Simulation summary

clean copper (111) surface, reaction [C6H6N]* + Hf(MeCp)2Me(OMe) → Me* + [C6H6N]Hf(MeCp)2(OMe) (Hf(MeCp)2Me(OMe) = methoxo(methyl)bis(methylcyclopentadienyl)hafnium) at a full inhibitor layer of aniline (bound by aniline → C6H6N* + ½ H2; 5.4 per nm²), less one molecule per cell,, 1.48 nm² supercell, gas pressure 10 Pa; transition-state theory on rev-vdW-DF2//r²SCAN+rVV10 (remark: not checked against measurements; a higher saddle may lie on the way; a surface atom is drawn up, over an unknown barrier; an inhibitor lifts off the surface, over an unknown barrier; from a constrained structure, not a true saddle; with estimated vibrations); activation energy for reaction out of the adsorbed state from the Arrhenius equation at 250 °C 1.48 eV; base-10 logarithm of the unimolecular rate constant from the adsorbed state in s⁻¹ at 250 °C -2.7; log10 of the rate constant of the reverse reaction in s⁻¹ at 250 °C 10.0; lg of the reactive collision probability at the surface at 250 °C -17.3
monoclinic ZrO2 of space group P21/c doped with La (3.12% of cation sites) and Al (3.12% of cation sites), compensated by vacancies on 1.56% of O sites, fully relaxed, single Zr30LaAlO63 SQS; HSE06 hybrid DFT (remark: not checked against measurements); shortest axis of the pseudocubic unit cell 5.151 Å; intermediate pseudocubic lattice constant 5.187 Å; length of the longest pseudocubic cell edge 5.334 Å